{"formula": "the reaction Ir(CH2CHCH2)3(g) + 3/2 Al(CH3)2Cl(g) → IrAl(s) + 1/2 AlCl3(g) + 3 CH3CHCH2(g) + 3/2 C2H2(g) + 3/2 H2(g)", "xc": "optB88-vdW//rev-vdW-DF2", "remark": "this method missed its lab check, putting depositions too far uphill", "reaction energy without zero-point or thermal corrections [eV]": 0.93, "Gibbs reaction energy at 200 °C, all gases at 1 bar each [eV]": -2.10, "Gibbs reaction energy at 300 °C, all gases at 1 bar each [eV]": -2.65, "Gibbs reaction energy at 400 °C, all gases at 1 bar each [eV]": -3.20}
{"formula": "Pd adatom on a freestanding 2H-MoS2 monolayer", "xc": "rev-vdW-DF2", "remark": "such values missed their lab check", "(1+/0) charge transition level above the VBM [eV]": -0.25, "(1+/0) charge transition level below the CBM [eV]": 1.98, "ε(+1/0) vs. vacuum [eV]": -6.41}
{"formula": "rocksalt CNb", "sg": "#225", "xc": "rev-vdW-DF2", "remark": "not checked against measurements", "formation energy from the elements [eV/atom]": -0.62, "measured": "formation enthalpy -33.6 kcal/mol (NaCl type, 298 K)"}
{"formula": "neutral Be atom interacting with a neutral B atom in vacuum", "case": "lowest electronic state found, relative to the separated-atom limit", "xc": "scalar-relativistic Hartree-Fock", "remark": "not checked against measurements", "V(r = 1.2 Å) [eV]": 4.235, "V(r = 1.3 Å) [eV]": 2.121, "V(r = 1.4 Å) [eV]": 0.812, "V(r = 1.5 Å) [eV]": 0.055}